We ran MACE-MPA-0 (machine-learned potential) on Sc5Fe (space group C2/m) (remark: without LO-TO splitting) and found that its highest-frequency Γ mode without LO–TO splitting is 238 cm-1. When AsCsK<sub>2</sub>O<sub>4</sub> (space group No. 121) is calculated with GGA-PBEsol (remark: without LO-TO splitting), the highest-frequency Γ mode without LO–TO splitting is 763 cm-1.